Computed values

crystal	space group	theory	remark	highest-frequency Γ mode without LO–TO splitting [1/cm]
Mg2NiSe4	Imma	PET-OMAD-S (machine-learned potential)	without LO-TO splitting	321
Cs2PuCl6	P-3m1	PET-OMat-S (machine-learned potential)	without LO-TO splitting	280